Calculated properties

We ran HSE06 on C20H8N2S4 (space group P21) and found that its computed minimum direct band gap is 2.63 eV and its computed electronic band gap Eg with SOC included is 2.44 eV.

When germanium(oP32) is calculated with HSE06, the computed minimum direct band gap is 0.85 eV and the computed electronic band gap Eg with SOC included is 0.83 eV.

We ran HSE06 on Rb3InBr4 (space group I4/mmm) and found that its computed minimum direct band gap is 3.33 eV and its computed electronic band gap Eg with SOC included is 3.22 eV.

We ran r²SCAN+rVV10 on KTlSn2Br6 (space group R3) and found that its computed minimum direct band gap is 2.88 eV and its computed electronic band gap Eg with SOC included is 2.62 eV.

We ran HSE06 on Ca3MgSi2O8 (space group P21/c) and found that its computed minimum direct band gap is 6.85 eV and its computed electronic band gap Eg with SOC included is 6.81 eV.

When C15H15BrO3 (space group P21) is calculated with HSE06, the computed minimum direct band gap is 4.21 eV and the computed electronic band gap Eg with SOC included is 4.21 eV.

When C10H12N2O4Zn (space group P2/c) is calculated with HSE06, the computed minimum direct band gap is 4.68 eV and the computed electronic band gap Eg with SOC included is 4.66 eV.

When Rb2CrU2S6 (space group C2/m) is calculated with HSE06, the computed minimum direct band gap is 1.53 eV.

We ran HSE06 on C2H10BGa (space group P212121) and found that its computed minimum direct band gap is 6.65 eV and its computed electronic band gap Eg with SOC included is 6.62 eV.

We ran HSE06 on RbNaLiAs (space group R3m) and found that its computed minimum direct band gap is 0.52 eV, its computed electronic band gap Eg with SOC included is 0.39 eV and its computed min. direct gap (incl. SOC) is 0.43 eV.

When Sr2BiSbS5 (space group Cmc21) is calculated with HSE06, the computed minimum direct band gap is 0.99 eV, the computed electronic band gap Eg with SOC included is 0.25 eV and the computed min. direct gap (incl. SOC) is 0.93 eV.

We ran HSE06 on MgCN2 (space group I-42d) and found that its computed minimum direct band gap is 5.74 eV and its computed electronic band gap Eg with SOC included is 5.46 eV.

We ran HSE06 on Yb2Zn(SO4)2(TeO3)2 (space group P-1) and found that its computed minimum direct band gap is 4.51 eV.

When Sr2Ti2O5 (space group C2/m) is calculated with HSE06, the computed minimum direct band gap is 0.23 eV.

We ran HSE06 on SrB2Cl8 (space group C2/c) and found that its computed minimum direct band gap is 7.06 eV and its computed electronic band gap Eg with SOC included is 7.00 eV.

When β-copper(II) orthovanadate is calculated with HSE06, the computed minimum direct band gap is 3.27 eV.